Computed values

Compound & Symmetry & System & Functional & Remark & Result \\
\hline
a-InGaZnO (In:Ga:Zn = 1:1:4) & - & Zn atom (bonded to 4 O and 1 H; to 5 O without the defect; 1.86 Å from the defect) at an O vacancy holding one H (charge +1; as H on metal; the missing O was bonded to 1 In and 3 Zn; nearest metals Zn at 1.9 Å, Zn at 1.9 Å, Zn at 1.9 Å, In at 2.4 Å and Zn at 3.4 Å) & r2SCAN meta-GGA & such values missed their lab check; a learned potential made the glass & ⁶⁷Zn quadrupolar coupling constant C_Q 10.3 MHz; ηQ 0.40 \\
low quartz (SiO2) & - & Si monovacancy (VSi), net spin 0 μB at charge 0 and 1 μB at charge -1, in a metastable form at charge -1 & DD-r2SCAN & one charge is never the lowest (negative U) & E(0/1−) - E_VBM 5.87 eV; E_CBM - E(0/1−) 4.71 eV \\
TaC & Fm-3m & F interstitial (F_{i}), most stable site, F takes a site of C and pushes that atom out, F next to 6 Ta and 4 C, host C displaced off the lattice sites, F taken from HF with release of H2 & RPBE on rescaled r2SCAN geometries & not checked against measurements & solution energy without ZPE correction 5.76 eV; solution energy including r2SCAN zero-point energy 5.71 eV \\
InGaZnO4 quenched into the amorphous state at 3 K ps⁻¹ & - & O atom (bonded to 1 In and 2 Ga; 3.15 Å from the defect) at an O vacancy holding one H (charge +1; as H on metal; the missing O was bonded to 3 In; nearest metals In at 1.9 Å, In at 2.2 Å, In at 2.3 Å, Ga at 2.9 Å and Ga at 3.5 Å) & HSE06 on r2SCAN geometries & such values missed their lab check; a learned potential made the glass & C_Q (e²qQ/h) of ¹⁷O 2.71 MHz \\